First-principles data

Within harmonic transition-state theory on optB88-vdW//rev-vdW-DF2, the elementary step CH3C(O)CHCCH* → CH3CCHCCH* + O* at the Al/Ir-terminated (110) surface of IrAl (remark: the same calculation in rev-vdW-DF2 missed its lab check on barriers) is found to have a log10 of the forward rate constant in s⁻¹ at 200 °C of 1.7, a log10 of the forward rate constant in s⁻¹ at 300 °C of 3.6, a log10 of the forward rate constant in s⁻¹ at 400 °C of 4.9 and a log10 of the reverse rate coefficient in s⁻¹ per surface site at 300 °C, for unit coverages of the reacting species of 3.7.
The reaction Ru(PhEt)(Et-chd) → Ru(PhEt)* + Et-chd (Ru(PhEt)(Et-chd) = (1-ethyl-1,4-cyclohexadiene)(ethylbenzene)ruthenium) on methylated amorphous SiO2 (a model of SiOCH), with 2.8 Si-CH3 and 1.4 OH per nm² (1.45 nm² cell, gas at 10 Pa) was studied in transition-state theory on HSE06-D3(BJ)//r2SCAN+rVV10 (remark: r2SCAN+rVV10 missed its lab check on sticking probabilities; a lower path may exist; an upper limit; from a constrained structure, not a true saddle; one patch of a glass that a learned potential made; other bonds change too; the final products' energy is unknown; the product isn't quite the equation's; the slab may have a lower form; with estimated vibrations), where its common logarithm of the net per-site reaction rate in s⁻¹ at 150 °C, competition from other reactions ignored equals -13.2, its common logarithm of the net per-site reaction rate in s⁻¹ at 250 °C, competition from other reactions ignored equals -11.2, its common logarithm of the net per-site reaction rate in s⁻¹ at 350 °C, competition from other reactions ignored equals -9.8 and its common logarithm of the net per-site reaction rate in s⁻¹ at 450 °C, competition from other reactions ignored equals -8.8.
A Zn-site vacancy adjacent to Si at the Ga position in ZnGaInO4 (P2/m, #10) (Ga and Zn ordered in rows, charge 0, spin 1/2, about C1 symmetry, nucleus: O with 2 Ga at 1.87 to 2.18 Å and 2 Zn at 2.01 to 2.03 Å, 2.54 Å from the atom with the most spin) was studied in DD-PBE0 on HSE06 geometries (remark: this charge is never the stable one), where its ¹⁷O A_iso equals -12.6 MHz, its ¹⁷O dipolar hyperfine coupling T (A∥ = a_iso + 2T) equals -13.4 MHz, its CQ(¹⁷O) equals -2.92 MHz and its N↑ − N↓ in the atom's Voronoi cell equals 0.073 electrons.
The reaction benzaldehyde → benzaldehyde* (bound by its C and its O) on amorphous HfO2 with 6.7 OH/nm² (cell footprint 1.19 nm², gas pressure set to 10 Pa) was studied in transition-state theory on r2SCAN+rVV10 (remark: this method missed its lab check on sticking probabilities; one patch of a glass that a learned potential made; the product can fall back, so it assumes a further step that takes 1 s), where its common logarithm of the net per-site reaction rate in s⁻¹ at 150 °C, competition from other reactions ignored equals -6.9, its common logarithm of the net per-site reaction rate in s⁻¹ at 250 °C, competition from other reactions ignored equals -7.1, its common logarithm of the net per-site reaction rate in s⁻¹ at 350 °C, competition from other reactions ignored equals -8.3 and its common logarithm of the net per-site reaction rate in s⁻¹ at 450 °C, competition from other reactions ignored equals -9.2.
Within rev-vdW-DF2, SiN adsorbed on the Rh(211) surface is found to have a d(N_ads–Rh_surf), shortest of 1.96 Å, a d(Si_ads–Rh_surf), shortest of 2.32 Å and an adsorbate N–Si bond length of 1.76 Å.
the breaking of the silicon-silicon bond in Si(SiH3)F2-SiH3 (a molecular model of silicon) by the HF2⁻ ion in water (microsolvated by 3 extra waters, 1 mol/L etchant, associative route) was studied in r2SCAN-D4/SMD//B3LYP-D4 (remark: this method missed its lab check), where its Gibbs free energy of association of the separated reactants into the reactant complex at 25 °C equals 19.8 kJ/mol, its relative free energy ΔG of the adduct IM1 at 25 °C (separated reactants taken as zero) equals -4.0 kJ/mol, its G_rel of the second TS (H transfer and Si–F bond formation, 25 °C, zero at the isolated reactants) equals 24.2 kJ/mol, its ΔG(separated reactants → adduct Int2) at 25 °C equals 14.3 kJ/mol, its Gibbs energy of the third transition state relative to the separated reactants (Si-Si breaks, 25 °C) equals 54.9 kJ/mol and its relative Gibbs energy of IM3 at 25 °C (bond broken, new group bound to the center, separated reactants = 0) equals 20.7 kJ/mol.
An O atom (bonded to H and C) of gaseous formic acid (HCOOH) (isolated molecule) was studied in RPBE ΔSCF on r2SCAN+rVV10 geometries, where its O 1s core-electron binding energy (CEBE) relative to vacuum after calibration to a single measured line equals 540.65 eV and its O 1s chemical shift referenced to the oxygen atom bonded to 2 H in the free H2O molecule equals 0.75 eV.
Within r2SCAN+rVV10, layered hexagonal (held flat) GaN with Sc on 50% of the cation sites (clamped to the wurtzite phase's (0001) plane at +1% biaxial strain, one quasi-random Ga24Sc24N48 cell) (remark: not checked against measurements) is found to have an a-axis lattice constant of 3.417 Å and a unit-cell edge c of 4.647 Å.